Calculated properties

YbBiO$_{2}$I (P2$_{1}$/m, no. 11) was studied in HSE06, where its theoretical band gap equals 1.21 eV.
MnFe6Ge6 (P6/mmm) was studied in r2SCAN, where its incompressibility equals 125 GPa.